First-principles data

* Hg4S5Se3Zn4 in No. 8, uniaxial strain ε = +1% along [100]: Stillinger-Weber (force field) energy difference ΔE with respect to the unstrained lattice 0.514 meV per atom, σ (uniaxial, tension positive) 0.697 GPa
* MoSSe in No. 187, +2% (0001) biaxial strain: MACE-MPA-0+D3(BJ) (machine-learned potential) energy difference ΔE with respect to the unstrained lattice 12.49 meV per atom, average of the two in-plane principal stresses (tension taken as positive) 5.022 GPa
* strontium silver lead oxide SrAg4PbO4 in No. 5, -3% (010) biaxial strain: DFT-PBE energy difference ΔE with respect to the unstrained lattice 7.473 meV per atom, average of the two in-plane principal stresses (tension taken as positive) -2.061 GPa
* Zn2Cd4SeTe5 in Pmm2, +2.4% biaxial strain in the (010) plane: SevenNet-0+D3(BJ) (machine-learned potential) energy difference ΔE with respect to the unstrained lattice 6.405 meV per atom, average of the two in-plane principal stresses (tension taken as positive) 1.353 GPa